Relaxed structures from a DFT study of N on O's site near the interface of amorphous HfO2 on amorphous InGa3Zn2O8

They can include metastable forms and reference structures, such as a clean host or a free molecule. Learned potentials proposed many of the starting structures, and made any amorphous part.

A periodic cell (Ga60Hf80In20NO319Zn40, charge -1), relaxed in HSE06:
520
Lattice="11 11 0 -11 11 0 0 0 25.96" pbc="T T T"
O -4.767 8.409 0.014
O 6.261 8.39 0.019
Ga 0.848 4.847 0.154
Ga 0.858 15.857 0.164
O 0.628 1.346 0.402
O 0.636 12.348 0.396
Ga -9.209 9.372 0.561
Ga 1.789 9.362 0.561
O 4.504 5.75 0.737
O -6.719 10.992 0.669
O 4.284 10.989 0.666
O 4.486 16.757 0.733
O 0.484 19.094 0.837
O -0.737 5.848 0.926
O 0.45 8.115 0.856
O -7.579 8.463 0.912
O 3.424 8.459 0.906
O -0.739 16.852 0.938
Zn -6.24 12.892 0.993
Zn 4.756 12.895 0.984
In -1.252 2.442 1.105
In -1.245 13.435 1.109
O -3.29 9.955 1.292
O 7.701 9.973 1.296
O 1.813 5.514 1.64
O -3.831 5.851 1.694
Zn -3.708 11.842 1.688
Zn 7.285 11.858 1.692
O 1.812 16.512 1.656
O -3.823 16.852 1.708
Zn -3.941 7.967 1.769
Zn 7.067 7.967 1.785
In -1.22 9.794 1.821
In 9.77 9.809 1.831
O -9.972 10.374 1.956
O 1.048 10.377 1.955
Ga -6.51 9.772 2.09
Ga 4.49 9.775 2.093
Ga -9.603 12.293 2.148
Ga 1.405 12.29 2.144
O -4.788 13.618 2.144
O 6.208 13.626 2.135
Zn -5.304 15.576 2.075
Zn 5.684 15.586 2.057
Ga 0.502 6.772 2.248
O -7.855 13.031 2.189
O 3.152 13.029 2.192
Ga 0.497 17.774 2.254
O 0.583 3.029 2.403
In 3.458 6.763 2.442
O -2.008 7.772 2.352
O 0.589 14.021 2.408
O -1.994 18.791 2.351
O -2.1 3.736 2.546
Ga -2.118 5.626 2.526
O -1.652 11.846 2.473
O 9.34 11.86 2.476
Ga -2.11 16.611 2.531
In 3.452 17.767 2.45
O -2.097 14.724 2.553
Zn 2.601 3.85 2.691
Zn 2.608 14.848 2.697
O -5.793 8.078 2.859
O 5.208 8.078 2.859
O -5.229 11.047 2.977
O 5.769 11.055 2.984
O 1.718 7.843 3.131
O 1.707 18.847 3.141
O 4.213 4.912 3.364
O 4.217 15.911 3.365
O -0.414 5.799 3.535
O -7.667 10.168 3.472
O 3.34 10.164 3.481
O -0.412 16.791 3.541
Zn -3.455 13.873 3.613
Zn 7.535 13.897 3.603
Ga 1.508 9.648 3.727
Ga -9.499 9.652 3.729
Zn -6.956 12.009 3.705
Zn 4.045 12.01 3.711
Ga 0.145 4.075 3.89
Ga 0.156 15.069 3.894
O -0.71 9.628 3.967
O -0.714 20.639 3.979
O 1.17 11.747 4.089
O -9.835 11.755 4.085
O -2.817 6.04 4.3
O -2.814 17.05 4.295
In -1.963 7.952 4.493
Ga -4.258 10.646 4.461
Ga 6.741 10.647 4.466
In -0.914 11.782 4.501
In 10.081 11.79 4.506
In -1.963 18.959 4.495
O 1.881 4.289 4.559
O 1.89 15.282 4.566
Ga -5.566 7.872 4.708
Ga 5.43 7.871 4.71
O -3.915 8.881 4.681
O 7.081 8.88 4.676
O 3.472 6.902 4.88
O -2.976 11.953 4.94
O 3.471 17.899 4.876
O -0.762 2.963 5.038
O 8.026 11.943 4.954
O -0.752 13.959 5.042
O -4.397 14.572 5.088
O 6.601 14.562 5.096
Ga 3.449 5.056 5.153
Ga 3.458 16.054 5.159
O 3.682 12.949 5.292
O -7.319 12.96 5.279
Ga -3.784 5.187 5.56
O 1.604 9.289 5.58
Ga -3.778 16.194 5.555
O 1.604 20.295 5.581
O -5.103 6.434 5.713
O 5.902 6.438 5.718
O -5.136 11.235 5.965
O 5.867 11.228 5.976
In -9.098 12.245 6.023
In 1.902 12.231 6.027
Ga 2.759 8.023 6.128
Ga 2.756 19.022 6.121
Zn -5.934 13.907 6.166
Zn 5.066 13.898 6.182
O -6.431 8.691 6.329
O 4.57 8.687 6.337
O -1.271 7.891 6.445
O -1.273 18.896 6.448
O -0.197 0.325 6.559
O -0.199 11.314 6.556
Zn 0.012 9.31 6.69
Zn 0.009 20.318 6.688
Ga -0.556 3.393 6.806
O 4.067 4.532 6.824
Ga -3.557 12.095 6.759
Ga 7.448 12.082 6.77
Ga -0.549 14.397 6.809
O 4.074 15.529 6.831
Ga -6.262 10.374 7.103
Ga 4.743 10.368 7.113
O 1.052 2.639 7.317
O -0.456 5.141 7.283
O -3.051 5.176 7.275
O 1.045 13.618 7.327
O -0.447 16.14 7.301
O -3.041 16.185 7.268
Zn -5.337 7.233 7.409
Zn 5.664 7.235 7.416
O -7.975 10.999 7.379
O 3.027 10.985 7.388
O -1.906 2.32 7.584
Ga -1.875 6.605 7.615
O -4.676 13.322 7.564
O -1.909 13.326 7.574
O 6.329 13.308 7.575
Ga -1.867 17.61 7.622
O 2.049 7.424 7.709
O 2.053 18.419 7.7
O -2.691 10.762 7.78
O 8.312 10.752 7.798
O -3.588 7.645 8.212
O 7.408 7.644 8.232
Ga 9.919 11.639 8.206
Ga -1.087 11.651 8.193
Zn 0.926 5.891 8.276
Zn 0.93 16.894 8.303
O -5.211 10.396 8.589
O 5.786 10.383 8.604
In -3.31 3.596 8.688
O 0.42 9.792 8.658
In -3.309 14.609 8.681
O 0.409 20.817 8.657
Ga 4.213 4.672 8.76
Ga -3.547 9.41 8.84
Ga 4.205 15.666 8.775
O -6.441 6.662 8.883
O 4.545 6.658 8.885
Ga 7.454 9.406 8.868
Ga -8.796 10.343 8.901
Ga 2.209 10.325 8.907
Zn 1.782 2.664 9.023
Zn 1.793 13.649 9.024
O -7.223 13.881 9.144
O 3.786 13.862 9.14
O -0.795 6.885 9.206
Zn -5.515 12.538 9.176
Zn 5.484 12.523 9.186
O -0.795 17.903 9.21
Ga 2.852 7.384 9.448
Ga 2.868 18.39 9.431
O -4.988 15.643 9.538
O 6.014 15.635 9.55
O 2.37 5.462 9.594
O -7.529 9.184 9.564
O 3.465 9.167 9.594
O 2.397 16.451 9.591
Ga -0.271 8.684 10.008
O -9.034 11.791 9.961
O 1.964 11.762 9.976
O -1.081 11.992 10.025
O 9.91 11.991 10.037
Ga -0.262 19.709 10.024
O -2.044 9.318 10.105
O 8.954 9.314 10.139
O 7.183 13.047 10.107
O -3.816 13.062 10.091
In -4.667 6.636 10.182
In 6.327 6.638 10.187
O -2.135 4.154 10.449
O -2.137 15.165 10.434
O -4.566 8.831 10.461
O 6.436 8.827 10.491
O 1.341 7.825 10.6
O 1.364 18.835 10.562
Ga -1.439 5.858 10.676
Ga -6.124 9.884 10.665
Ga 4.873 9.873 10.692
Ga -1.431 16.87 10.679
O 1.122 3.151 10.762
O -6.163 11.703 10.757
O 4.833 11.691 10.771
O 1.178 14.127 10.777
Ga -2.684 11.936 10.999
Ga 8.318 11.923 11.022
Zn 0.495 11.444 11.14
Zn -10.495 11.482 11.143
O -2.843 6.86 11.15
In -7.665 13.004 11.195
In 3.329 12.997 11.198
O -2.853 17.845 11.162
Ga 1.843 4.809 11.408
Ga 1.876 15.806 11.437
Zn -3.715 14.481 11.594
Zn 7.259 14.467 11.586
O 3.535 4.025 11.684
O -0.026 5.321 11.697
Ga -3.038 8.812 11.661
Ga 7.971 8.783 11.696
O 3.577 15.017 11.68
O -0.006 16.294 11.651
O 0.09 9.597 11.842
O 0.144 20.636 11.812
O -5.879 6.671 11.866
O 5.108 6.669 11.872
In -0.679 14.134 12.02
In -0.703 3.139 12.056
O -3.294 10.682 12.185
O 7.706 10.671 12.216
O -6.461 9.376 12.378
O 4.54 9.369 12.406
Ga 4.739 5.053 12.52
Ga 1.14 8.036 12.492
O -2.6 13.085 12.486
O 8.382 13.088 12.507
Ga 4.75 16.063 12.533
Ga 1.186 19.037 12.451
O 0.019 1.298 12.843
O 2.104 6.322 12.817
O 0.054 12.294 12.836
O 2.157 17.334 12.783
O -8.154 11.964 12.913
O 2.873 11.979 12.945
O -4.793 15.078 12.984
O 6.241 15.114 12.997
Zn -5.284 8.063 13.182
Zn 5.716 8.051 13.207
O -0.389 18.436 13.25
O 1.288 3.723 13.349
O -3.38 8.243 13.345
O 1.322 14.773 13.333
O -0.396 7.409 13.413
O 7.627 8.207 13.382
Zn -0.601 10.415 13.465
Zn -0.581 21.368 13.464
Zn -7.533 10.226 13.618
Zn 3.465 10.227 13.639
O -1.287 4.197 13.82
O -1.274 15.164 13.758
Hf 0.215 16.575 13.847
Hf 0.254 5.521 13.878
O 2.121 8.619 14.048
O 2.131 19.626 14.033
Hf 1.611 1.947 14.111
Hf -3.557 11.804 14.088
Hf 7.44 11.794 14.098
Hf 1.632 13.012 14.09
O 4.276 5.247 14.351
O 4.305 16.25 14.368
Zn -2.059 7.499 14.528
Zn -2.129 18.318 14.558
Hf 3.178 6.931 14.707
O -2.074 10.657 14.722
O 8.948 10.681 14.722
O -5.247 13.003 14.723
O 5.764 13.025 14.726
Hf 3.192 17.941 14.696
O -6.044 7.932 14.957
O 4.914 7.943 14.973
O 0.481 10.694 15.081
O -10.464 10.761 15.055
Hf -5.339 14.987 15.063
Hf 5.714 15.01 15.063
O -4.856 10.607 15.283
O 6.127 10.617 15.276
O -2.488 13.106 15.306
O 8.511 13.128 15.341
O 1.666 16.732 15.336
O 1.661 5.684 15.368
O -7.702 10.61 15.508
O 3.288 10.6 15.535
O -7.904 13.482 15.491
O 3.099 13.496 15.5
O -3.69 5.044 15.62
O -0.923 5.944 15.619
O -3.768 16.055 15.591
N -0.989 16.999 15.562
O 0.485 2.143 15.79
Hf -1.877 4.095 15.816
O 0.51 13.089 15.769
Hf -1.904 15.17 15.752
Hf -1.048 11.838 16.097
Hf 9.974 11.837 16.1
Hf -6.366 11.962 16.125
Hf 4.61 11.99 16.112
O -3.023 7.899 16.153
O 7.897 7.913 16.177
Hf -9.405 9.449 16.162
Hf 1.574 9.44 16.163
Hf -4.825 8.845 16.427
Hf 6.143 8.865 16.449
O 2.708 7.667 16.605
O 2.778 18.735 16.583
O -0.001 8.093 16.735
O 0.024 19.143 16.746
O -0.039 4.098 17.045
O -5.63 14.935 17.048
O -0.086 15.049 17.014
Hf 0.544 17.159 16.97
Hf 0.676 6.186 17.085
O 5.406 14.942 17.056
Hf 1.862 2.986 17.158
Hf 1.832 13.961 17.164
O -0.923 10.374 17.516
O 10.074 10.381 17.498
O -5.493 7.177 17.565
O 5.453 7.183 17.564
O -5.026 12.205 17.627
O 5.937 12.195 17.624
O -2.548 4.259 17.734
O -2.592 15.264 17.699
Hf -1.875 19.482 17.721
Hf -4.155 5.595 17.823
Hf -1.865 8.483 17.756
Hf -4.17 16.618 17.796
O -1.448 1.821 17.885
O -6.062 9.717 17.898
O -3.523 9.661 17.925
O 7.474 9.69 17.927
O -8.849 10.118 17.895
O 2.147 10.073 17.908
O -1.474 12.817 17.881
O 3.485 12.845 17.889
O -7.485 12.854 17.882
O 2.172 4.828 18.019
O 4.926 9.706 17.955
O 2.134 15.792 17.988
Hf -7.309 8.08 18.433
Hf 3.672 8.07 18.446
O 1.083 1.811 18.588
O 1.043 12.759 18.59
O -2.759 6.822 18.691
O -2.777 17.841 18.679
Hf -5.716 13.829 18.813
Hf 5.264 13.818 18.811
Hf -0.923 3.625 18.905
O -0.244 5.74 18.92
Hf -0.979 14.645 18.866
O -0.259 16.766 18.884
O 1.651 7.5 19.003
O 1.684 18.554 19.029
Hf -4.589 10.926 19.212
Hf 6.386 10.918 19.224
Hf -0.925 11.426 19.251
Hf 10.045 11.392 19.258
Hf -8.32 11.5 19.317
Hf 2.656 11.48 19.327
O -4.939 15.761 19.421
O 6.104 15.718 19.451
O -0.887 19.446 19.544
O -0.872 8.403 19.562
O 3.835 17.406 19.624
O 3.823 6.441 19.681
O -4.08 13.096 19.817
O 6.896 13.078 19.808
Hf 1.774 5.612 19.931
Hf 1.758 16.633 19.858
O -6.362 11.936 19.991
O 4.606 11.927 20.001
O -7.713 9.433 20.093
O 3.249 9.405 20.107
O -2.637 10.799 20.116
O 8.336 10.804 20.133
O -10.234 10.792 20.176
O 0.768 10.762 20.179
O 0.735 3.888 20.345
O -2.123 4.5 20.292
O 0.7 14.913 20.313
O -2.158 15.529 20.252
O -1.114 2.056 20.445
Hf -1.547 6.487 20.449
O -6.819 14.434 20.436
O 4.179 14.431 20.435
Hf -1.553 17.502 20.424
Hf 0.953 8.756 20.519
O -1.154 13.087 20.458
Hf 0.95 19.772 20.508
O -4.862 9.742 20.92
O 6.122 9.739 20.942
O -8.618 12.574 21.148
O 2.341 12.6 21.142
Hf 4.735 5.315 21.173
Hf 4.701 16.324 21.17
O 0.399 6.773 21.283
O -2.948 7.678 21.33
Hf -3.383 14.261 21.288
Hf 7.551 14.288 21.267
O 0.382 17.802 21.261
O -2.951 18.682 21.327
Hf 0.575 2.252 21.51
Hf 0.545 13.319 21.516
O 2.631 16.602 21.705
O 2.654 5.587 21.756
Hf -2.908 9.624 21.796
Hf 8.082 9.624 21.809
Hf 4.359 9.041 21.872
Hf -6.63 9.058 21.864
O -0.74 9.459 21.938
O -0.76 20.48 21.933
O -4.402 4.923 21.992
O -5.739 7.183 21.998
O 5.279 7.175 22.015
Hf -6.776 13.003 21.997
Hf 4.187 13.001 21.996
O -4.373 15.903 21.978
O 2.273 19.442 22.136
O 2.272 8.429 22.152
O -1.898 5.721 22.516
O -6.743 10.969 22.54
O 4.216 10.959 22.533
O -4.768 13.15 22.52
O 6.194 13.16 22.515
O -1.883 16.705 22.476
O -2.332 2.794 22.896
Hf -3.797 6.691 22.949
O -2.297 13.802 22.94
O -6.763 14.962 22.9
O 4.196 14.97 22.893
Hf -3.778 17.672 22.939
Hf 1.617 17.767 23.043
O 0.477 3.432 23.119
Hf 1.623 6.761 23.074
O 0.47 14.475 23.132
O 0.421 0.918 23.237
O 0.409 11.94 23.239
O -3.888 8.738 23.448
O 7.155 8.71 23.48
O -2.345 10.738 23.484
O 8.646 10.748 23.497
Hf -0.348 10.151 23.735
Hf -0.363 21.147 23.735
Hf -1.327 4.317 23.811
Hf -1.344 15.37 23.856
O 0.341 8.209 23.983
O -6.763 8.926 24.018
O 4.257 8.923 24.021
O -7.833 12.707 24.028
O 3.156 12.708 24.031
O 0.327 19.212 23.965
O 3.085 6.353 24.418
Hf -3.899 13.219 24.416
Hf 7.087 13.226 24.4
O 3.082 17.355 24.389
O 0.281 5.783 24.488
O -5.237 5.974 24.469
O 5.773 5.967 24.467
O 0.297 16.797 24.5
Hf -7.071 10.862 24.567
Hf 3.917 10.861 24.564
Hf 1.27 2.155 24.67
O -4.914 11.32 24.721
O 6.075 11.322 24.704
Hf 1.258 13.174 24.667
O -2.549 17.643 24.732
Hf 4.129 4.481 24.773
O -2.601 6.751 24.759
Hf 4.121 15.489 24.767
O -2.984 3.988 24.977
O -9.076 10.322 24.978
O 1.921 10.305 24.971
O -2.994 14.973 25.013
Hf -3.516 9.923 25.123
Hf 7.478 9.937 25.134
Hf -0.826 7.358 25.38
Hf -6.404 7.459 25.355
Hf 4.615 7.454 25.357
O -5.59 14.015 25.412
O 5.41 14.024 25.403
Hf -0.816 18.363 25.385
O -0.343 3.488 25.516
O 2.312 3.818 25.455
O -1.404 9.428 25.49
O -0.339 14.501 25.533
O 2.317 14.824 25.465
O -1.414 20.416 25.498
Zn -3.78 5.525 25.783
Zn -3.794 16.518 25.8
O -2.779 12.349 25.905
O 8.207 12.362 25.898
